Computed values

- MnRuCoGa (F-43m, No. 216), aluminum-for-gallium substitution, sublattice concentration 1/8: DFT (r2SCAN) substitution energy -0.59 eV
- beta-SeO2 (Pmc21), Ag substituting for Se (site 2 of 2), 1 in 8: hybrid DFT (HSE06) (remark: doubtful: it includes the strain energy of another functional's geometry) substitution energy 2.29 eV
- PtPd3Cu3 (R-3, No. 148): SevenNet-l3i5 (machine-learned potential) elastic constant C44 49.17 GPa, Poisson's ratio (Hill average) 0.369, longitudinal speed of sound in a polycrystal 4.604 km/s, transverse speed of sound in a polycrystal 2.097 km/s, elastic Debye temperature 292.8 K
- CaMg3Zn (P2_1/m, No. 11): DFT-PBEsol energy of formation -0.11 eV/atom
- ZrSnS2Se2 (Pmn21), sheet, 1 layer: rVV10 (remark: doubtful: the gap is so narrow that the bands may be inverted) mean electron mass 0.48 m_e
- FeRu4Co4Ni (P4/m, No. 83): MACE-MPA-0 (machine-learned potential) (remark: doubtful: the cell and its end members may not have kept one structure) energy of mixing from Fe5Co4Ni and Ru5Co4Ni in the P4/m structure 69.83 meV/atom
- NiCu2Sn4 (R-3m, No. 166), cobalt-for-copper substitution, sublattice concentration 1/8: DFT (LDA) (remark: doubtful: it includes the strain energy of another functional's geometry) substitution energy -0.15 eV
- Ba2MgF6 (P-3m1): SevenNet-0 (machine-learned potential) lowest optical phonon at the zone centre (negative if imaginary) -52.42 cm⁻¹
- Ni5SnSe2 (I4/mmm): DFT (LDA) density of states within about 0.2 eV of the Fermi level 0.540 states/eV per atom
- YNi3AlB (P6/mmm, No. 191), neutral vacant nickel site, calculated in a cell of 36 atoms: DFT (r2SCAN) density of states within about 0.4 eV of the Fermi level 0.519 states/eV per atom
- LaSb2O4I (P4/mmm, No. 123): hybrid DFT (HSE06) theoretical band gap 1.25 eV
- ordered W0.5Mo0.5Ge2 (P4/mmm, No. 123), (110)-oriented surface, 7.0 Å slab: hybrid DFT (HSE06) density of states within about 0.2 eV of the Fermi level 0.561 states/eV per atom
- Ta3Mo (I4/mmm, No. 139), neutral vacant tantalum site (site 2 of 3), calculated in a cell of 32 atoms: DFT-PBEsol density of states within about 0.4 eV of the Fermi level 1.076 states/eV per atom
- YHf5N6 (C2/m, No. 12), neutral vacant hafnium site (site 1 of 3), calculated in a cell of 36 atoms: rMS-RPBEl density of states within about 0.4 eV of the Fermi level 0.208 states/eV per atom
- Mg3ZnO4 (R3m): TPSS theoretical widest gap near the Fermi level 2.582 eV, theoretical gap between filled and empty levels 2.582 eV
- InGaPAs (R3m, No. 160), neutral vacant arsenic site (site 2 of 4), calculated in a cell of 48 atoms: DFT-PBEsol (remark: doubtful: the moment doesn't fit the electron count, so bands are partly filled on this k-mesh) net spin moment of the cell 0.750 μB, largest spin moment on one atom 0.065 μB
- TiNb2Ga2, (100) slab, thickness: approx. 14 Å, indexing: ordered cell, substitution: In for outermost Ga: DFT-PBEsol work function 4.19 eV
- Ti7CuAl6 (P2/m, No. 10), zirconium-for-titanium substitution (site 2 of 4), sublattice concentration 1/14: hybrid DFT (HSE06) (remark: doubtful: it includes the strain energy of another functional's geometry) substitution energy 0.11 eV
- AmI2 (P2_1/c, No. 14), (001)-oriented surface, 15.2 Å slab: HISS ionization energy 5.11 eV
- CsK2Br3 (I4/mmm): DFT (r2SCAN) shear modulus (Hill average) 6.77 GPa, Young's modulus (Hill average) 17.47 GPa, elastic constant C11 22.29 GPa, elastic constant C12 14.96 GPa, elastic constant C13 4.13 GPa, elastic constant C33 33.36 GPa
- ThCr2Si2-type SrCo2Si2 (I4/mmm, No. 139), neutral vacant cobalt site, calculated in a cell of 25 atoms: DFT (r2SCAN) mean outward shift of the defect site's first shell of neighbours -0.257 Å, largest shift of a host atom 0.308 Å
- HfIr6Si4 (P-6m2, No. 187), neutral vacant iridium site (11-fold site), vs. pure elements, 33 atoms/cell: PET-OMat-S (machine-learned potential) defect formation energy 1.52 eV
- GaAl5N5P (R3, No. 146), carbon-for-nitrogen substitution (site 2 of 3), sublattice concentration 1/10: DFT (r2SCAN) lattice constant a 5.622 Å, lattice constant c 15.86 Å, mean distance from the doped site to its 4 nearest neighbours 1.957 Å, change in volume per atom 1.131 %
- Cr3GaC2 (P6_3/mmc, No. 194), neutral vacant carbon site, calculated in a cell of 48 atoms: BEEF-vdW (remark: doubtful) density of states within about 0.4 eV of the Fermi level 0.885 states/eV per atom, spin polarisation near the Fermi level 22.90 %, net spin moment of the cell 25.59 μB, largest spin moment on one atom 1.613 μB